{"compound": "ordered AlAs0.5Sb0.5", "space_group": "#115", "system": "P222 ordered phase", "method": "PBEsol", "volume [Å³ per atom]": 26.0}
{"compound": "ZnLiP", "space_group": "#216", "system": "ε_[110] = +2.25%, uniaxial", "method": "PET-MAD-S 1.6 (machine-learned potential)", "energy relative to the unstrained cell [meV/atom]": 3.288, "uniaxial stress, positive in tension [GPa]": 2.902}